Calculations on LiPO2 (P4mm) with r²SCAN yield an average electron effective mass of 0.56 m0.
With PBE, we obtain for GeSe (P63mc, No. 186) (at 2 GPa) an average electron effective mass of 1.24 m0.
With PBE, we obtain for CaRh2O4 (Fd-3m, No. 227) ([001]–[110] shear strain: +1.5%) (remark: doubtful) an average electron effective mass of 1.02 m0.
With PBE, we obtain for ordered SrHf0.5Ti0.5O3 (I4/m, No. 87) (-1.5% isotropic strain within the (001) plane) (remark: doubtful) an average electron effective mass of 0.83 m0.
Calculations on Pb2ZrTiO6 (P4mm) (+2.4% biaxial strain in the (001) plane) with LDA yield an average electron effective mass of 0.85 m0.
Calculations on Si2GeO6 (C2) (+2.25% biaxial strain in the (001) plane, other dimensions held) with PBEsol yield an average electron effective mass of 0.54 m0.
Calculations on YSc4InN6 (Cm) (-3% uniaxial strain along [010]) with LDA yield an average electron effective mass of 0.26 m0.
With GLLB-SC, we obtain for SnHfN2 (Ima2) an average electron effective mass of 0.53 m0.
With r²SCAN, we obtain for In2Al2S5O (C2, No. 5) (ε_[100] = -1%, uniaxial) an average electron effective mass of 0.19 m0.
Calculations on Cu2S (Pn-3m) with WC yield an average electron effective mass of 0.23 m0.
Calculations on NaYC2O6 (C2, No. 5) (ε_[100] = -0.8%, uniaxial) with PBE (remark: doubtful) yield an average electron effective mass of 2.12 m0.
With PBEsol, we obtain for MgGeCS (Pmm2) an average electron effective mass of 0.37 m0.
Calculations on a nanosheet of SnScSbTe4 with BLYP yield an average electron effective mass of 0.32 m0.
With GLLB-SC, we obtain for β-NaS (under biaxial strain of +3% in the (0001) plane, other dimensions fixed) an average electron effective mass of 0.65 m0.
Calculations on GeSi2N4 (Pm, No. 6) (under biaxial strain of +1.5% in the (100) plane, other dimensions fixed) with PBE yield an average electron effective mass of 0.38 m0.
With r²SCAN, we obtain for ordered BaHf0.5Zr0.5O3 (Fm-3m, No. 225) an average electron effective mass of 0.49 m0.